Computed values

Formula	Space group	Case	Theory	Remark	Result	expt.
RuIrO4	P-421m	-	GGA-PBEsol	-	electronic DOS in a window of about ±0.4 eV centered on the Fermi energy 0.490 states/eV per atom	-
Be2SeS	P-4m2, No. 115	-	PET-OMat-S (machine-learned potential)	-	formation energy referenced to the F-43m phases of BeSe and BeS 15.68 meV per atom	-
Al4P2AsSb	Cm, No. 8	(010) facet, d_slab = 4.1 Å	PBE+D3(BJ)	doubtful: it includes the strain energy of another functional's geometry	surface energy 0.80 J/m2	-
Sn2SeSO8	-	ultrathin sheet	SCAN	doubtful: it includes the strain energy of another functional's geometry	alloy formation energy referenced to the corresponding SnSO4 and SnSeO4 sheets 2.437 meV per atom	-
BaZrO2	R3m	-	GGA-PBE	-	volume per atom 20.9 Å3/atom	-
Ru2PtNi	P4mm, No. 99	(110) facet, d_slab = 9.5 Å	MACE-MPA-0 (machine-learned potential)	-	surface energy 2.43 J/m2	-
MgBe3O4	Cm	(010) surface, 5.7 Å film	MACE-MPA-0 (machine-learned potential)	-	surface energy 0.90 J/m2	-
SnSi2O6	C2, No. 5	-	LAK	doubtful: it includes the strain energy of another functional's geometry	heat of formation -2.57 eV per atom	-
GaAlSb2	Cm	(010) surface, 5.5 Å film	GGA-PBEsol	-	WF 4.30 eV	-
PdTiMoS6	Cm, No. 8	Sb(S) defect (site 1 of 6), 1-in-30 replacement	PBE+D3(BJ)	-	energy of substitution 0.83 eV	-
CdHgSSe	P3m1, No. 156	(11-20) facet, d_slab = 4.2 Å	PET-MAD-S 1.6 (machine-learned potential)	-	surface energy 0.25 J/m2	-
hcp Re	P63/mmc	(11-20) surface, 6.9 Å film	r²SCAN	-	WF 4.69 eV	work function 5.08 eV (single crystal, (11-20) face, clean surface, field emission)
ZnCd3Sn2O8	Pm, No. 6	-	GGA-PBEsol	-	heat of formation -1.40 eV per atom	-
HfTiN	Pmn21, No. 31	(100) facet, d_slab = 7.8 Å	GGA-PBEsol	-	avg. NN distance rNN 2.046 Å; z_max − z_min of the slab's atomic positions 6.164 Å; separation of the closest pair of atoms 1.923 Å	-
monoclinic Cu2SnS3	-	(010) facet, d_slab = 5.7 Å	HSE	-	computed band-gap energy 0.77 eV	-
2H-GaAs	-	(10-10) facet, d_slab = 14.0 Å	GGA-PBEsol	-	electron affinity 4.22 eV	GaAs (cubic, F-43m): electron affinity 4.07 eV
TiMoC	P3m1	B substituting for C, 1 in 9	PET-MAD-S 1.6 (machine-learned potential)	-	energy of substitution 0.75 eV	-
AlTaO4	I41md, No. 109	-	SevenNet-l3i5 (machine-learned potential)	-	heat of formation -2.89 eV per atom	-
SnSSe	R3m, No. 160	V(Sn)^{×} defect (site 2 of 2), 24 atoms per supercell	GGA-PBEsol	-	mean radial displacement of the defect's first coordination shell (positive outward) -0.002 Å; maximum host-atom displacement 0.162 Å	-
InTe	I4/mcm, No. 140	In(Te)^{×} defect, indium-rich, 32 atoms/cell	PET-MAD-S 1.6 (machine-learned potential)	-	E_form 1.07 eV	-
Mg4ZnO5	I4/m, No. 87	-	rigid-ion Morse (force field)	-	B0 172 GPa	-
CoMgZn3O5	Imm2, No. 44	-	GGA-PBE	-	density ρ 5.989 g/cm³; avg. NN distance rNN 2.139 Å; length of lattice vector a 3.027 Å; unit cell dimension b 4.308 Å; c 15.28 Å; mean separation ⟨d⟩ between zinc and its 6 closest neighbors 2.161 Å	-
MoAg	P21/m, No. 11	(010) facet, d_slab = 6.1 Å	GGA-PBEsol	-	avg. NN distance rNN 2.537 Å; z_max − z_min of the slab's atomic positions 4.292 Å; separation of the closest pair of atoms 2.377 Å	-
RbMgBO3	P63/mmc, No. 194	Si(B) defect, 1-in-6 replacement	r²SCAN	-	net spin magnetic moment per cell 1 μB; largest local spin magnetic moment μ_spin 0.236 μB	-